DFT results

When magnetite (ferroferric oxide) (uniaxially strained by -1% along [110]) is calculated with HSE06, the largest local spin magnetic moment μ_spin is 4.033 μ_B. As measured, unstrained Fe3O4 (Fd-3m) has an ordered moment of 3.7 μB (powder, for Fe, 298 K, B (octahedral) site, room temperature uncertain). We ran r2SCAN on rutile VO2 [P42/mnm] (+3.6% shear strain between [110] and [001]) and found that its D(E) averaged from about 0.2 eV below to about 0.2 eV above E_F is 0.462 states/eV per atom, its electron spin polarization in an energy window around E_F is 100 %, its largest local spin magnetic moment μ_spin is 1.121 μ_B, its E(ε) − E(0) is 5.163 meV per atom and its shear stress is 4.671 GPa. When Fe6CN2 [P-31m] is calculated with OFR2 (remark: doubtful: it includes the strain energy of another functional's geometry), the formation enthalpy is -0.05 eV/atom. When Mg2HfZrCo2Ga2 [P-4m2] (on the lattice of Mg2HfZrRh2Ga2) is calculated with r2SCAN, the D(E) averaged from about 0.2 eV below to about 0.2 eV above E_F is 0.390 states/eV per atom, the electron spin polarization in an energy window around E_F is -22.27 % and the largest local spin magnetic moment μ_spin is 1.679 μ_B.